According to HSE06 on r2SCAN geometries, an added Fe atom in a-Si$_3$N$_4$ (charge -1, Fermi level at mid-gap, mean over cells' lowest sites) (remark: not checked against measurements; a learned potential made the glass; the guest binds to a flaw of the glass in some cells; this method may prefer other sites) has a solution energy (against a free Fe atom) of -1.70 eV.
According to DFT (r2SCAN), a Zn atom (bonded to 4 O at 1.92 to 2.17 Å) in amorphous In-Zn mixed oxide with a molar In-to-Zn ratio of 1:5 (defect-free, quenched sample 4) (remark: such values missed their lab check; a learned potential made the glass) has a quadrupole coupling C_Q of ⁶⁷Zn of 32.6 MHz and a field-gradient asymmetry η of 0.53.